Calculated properties

CoAu2CuSn4 [P3m1, #156], (11-20) slab, 4.1 Å thick film by DFT (PBEsol) => vacuum work function 4.28 eV
Ti4Al3 [P6_3/m, #176], (0001) slab, 6.7 Å thick film by PET-MAD-S 1.6 (machine-learned potential) => surface energy γ 1.83 J/m^2
CoNi2Zn [I4/mmm], (100) surface, 5.3 Å film by r2SCAN+rVV10 => average DOS within approximately ±0.2 eV of the Fermi level 0.715 states/eV per atom, spin polarization near E_F -47.83 %, largest local spin magnetic moment μ_spin 2.119 μB
Sc2CoSi2 [C2/m, #12], (010) slab, 5.9 Å thick film by DFT (PBEsol) => surface energy γ 2.21 J/m^2
Cd4ZnSeTe4 [Cm], (010) surface, 6.7 Å film by r2SCAN+D4 => calculated electronic band gap 1.93 eV
ZrPt4HgAu3 [Fmm2, #42] by MACE-MPA-0 (machine-learned potential) => V/N 17.3 Å³/atom
Sc5Ru4Ga [P4/mmm, #123] by DFT (PBEsol) => average DOS within approximately ±0.4 eV of the Fermi level 0.715 states/eV per atom
TiV2Si6 [C222, #21], Fe_V defect, 1 out of 8 by r2SCAN+rVV10 (remark: doubtful: it includes the strain energy of another functional's geometry) => substitutional energy 1.71 eV